When the Zr–vacancy complex (Zr_{Al}–V_{Al}) in wurtzite aluminum nitride (charge 0, spin 1, about Cs symmetry, nucleus: N with 4 Al at 1.89 to 1.90 Å, 2.89 Å from the atom with the most spin, mean of 2 alike) is calculated with DD-PBE0 on HSE06 geometries, the isotropic ¹⁴N hyperfine coupling a is 2.05 MHz, the axial ¹⁴N hyperfine coupling b (A∥ = a + 2b) is 1.12 MHz, the quadrupole coupling eQVzz/h of ¹⁴N is -0.03 MHz and the net spin on the atom (in its Voronoi cell) is 0.037 electrons.
We ran HSE06 hybrid DFT on the Si–vacancy complex (Si_{B}–V_{B}) in cubic boron nitride (charge -1, spin 1/2, about Cs symmetry, nucleus: N with 3 B at 1.47 to 1.48 Å, 2.8 Å from the atom with the most spin, mean of 2 alike) and found that its isotropic ¹⁴N hyperfine coupling a is 5.32 MHz, its axial ¹⁴N hyperfine coupling b (A∥ = a + 2b) is 2.27 MHz, its quadrupole coupling eQVzz/h of ¹⁴N is -3.05 MHz, its field-gradient asymmetry η is 0.06, its net spin on the atom (in its Voronoi cell) is 0.038 electrons and its net s spin on the atom (in its PAW sphere) is 0.002 electrons.
We ran DD-PBE0 on HSE06 geometries on the Cd–S complex (Cd_{Ga}–S_{N}) in hexagonal gallium(III) nitride (charge +1, spin 1/2, about C1 symmetry, nucleus: N with 3 Ga at 1.90 to 1.92 Å and 1 Cd at 2.10 Å, 3.63 Å from the atom with the most spin) and found that its isotropic ¹⁴N hyperfine coupling a is 2.06 MHz, its axial ¹⁴N hyperfine coupling b (A∥ = a + 2b) is 4.24 MHz, its quadrupole coupling eQVzz/h of ¹⁴N is -0.95 MHz and its net spin on the atom (in its Voronoi cell) is 0.079 electrons.